Simulation summary

r2SCAN with semicore states gives a Zn atom (bonded to 4 O at 1.89 to 2.03 Å) in amorphous InGaZnO4 of low density (5.53 g/cm³) (defect-free, quenched sample 8) (remark: such values missed their lab check; a learned potential made the glass; the sign means little, as η is near 1) a C_Q(⁶⁷Zn) of -17.0 MHz.